Computed values

* NbPtGe (space group Pnma): r2SCAN+SOC density of states within about 0.4 eV of the Fermi level 0.552 states/eV per atom
* MnRuIrMgC (space group Pmmm): r2SCAN+rVV10 (remark: not the ground state) volume 13.1 Å³ per atom
* CuSc₂Mg₂ (space group I4/mmm): PET-OMat-S (machine-learned potential) volume 20.9 Å³ per atom
* AlSBr (space group P2₁/m), fixed AlSCl cell: rev-vdW-DF2 computed smallest direct gap 2.765 eV
* Zn₃Cd₃TeS₃Se₂ (space group Cm): HSE06 hybrid DFT computed smallest direct gap 1.728 eV
* In2GaAl2BAs6 (space group P1), P1 order with 55% unlike pairs: r2SCAN meta-GGA energy relative to the Cm order with 30% unlike pairs -0.255 meV/atom
* CrVTi₃N₅ (space group R3m): optB86b-vdW density of states within about 0.2 eV of the Fermi level 0.487 states/eV per atom, spin polarisation near the Fermi level 0.48 %, largest spin moment on one atom 2.098 μB
* TiSiO₄ (space group Pmmm): DFT (PBEsol) volume 9.2 Å³ per atom